Within HSE06, a (101)-oriented slab of AlRh₅ (approximately 11 Å thick, {331} in cubic notation, with iridium replacing the outermost rhodium) is found to have a work function Φ of 4.92 eV.